Computed values

a-In-Zn-O (cation ratio In:Zn = 1:5), O atom (bonded to 1 In and 3 Zn; 3.54 Å from the defect) at interstitial H (charge +1; as a hydroxyl; nearest metals Zn at 2.2 Å, Zn at 2.4 Å, Zn at 2.6 Å, Zn at 2.7 Å and In at 2.8 Å)
functional: DFT (r2SCAN)
remark: such values missed their lab check; a learned potential made the glass
quadrupole coupling C_Q of ¹⁷O: -2.94 MHz
field-gradient asymmetry η: 0.14

cubic BN (F-43m) with Si on 1.56% of the B sites (1.3×10²¹ cm⁻³), periodic array of neutral dopants, at the undoped r2SCAN lattice, no spin-orbit coupling
functional: DFT (r2SCAN)
remark: not checked against measurements
Fermi level above the conduction band edge (undoped host with as many electrons in jellium): 0.481 eV

clean C54-TiSi2(001), Br atom (bonded to Ti, and to Ti of the surface; Br-Ti 2.52 Å, Br-surface Ti 2.58 Å; one of 2 alike) of intact adsorbed TiBr4, adsorbed at a surface density of 0.64 × 10¹⁴ per cm²
functional: RPBE ΔSCF on r2SCAN+rVV10 geometries
remark: not checked against measurements; the thin slab distorts; the surface is metastable, as it has a lower form; partly dissociated, with a bond stretched by over 18%
core-level Br 3d5/2 binding-energy shift (relative to Br bonded to Ti in gaseous TiBr4, after adding the adsorbate-free surface's work function): -2.81 eV

InGaZnO4 (amorphous, low density, 4.75 g/cm³), O atom (neighbours Ga at 1.84 Å (which has 4 O), Zn at 1.94 Å (4 O), In at 2.12 Å (5 O)), sample 8, generated by quenching, no defect introduced, smeared by 1 eV, energy axis anchored to the peak position measured for ZnO
functional: LAK with a full core hole on r2SCAN geometries
remark: not checked against measurements; a learned potential made the glass
peak cross-section of the O K-edge absorption (1st of 3 peaks): 0.80 Mb
peak cross-section of the O K-edge absorption (2nd of 3 peaks): 0.86 Mb
peak cross-section of the O K-edge absorption (3rd of 3 peaks): 0.38 Mb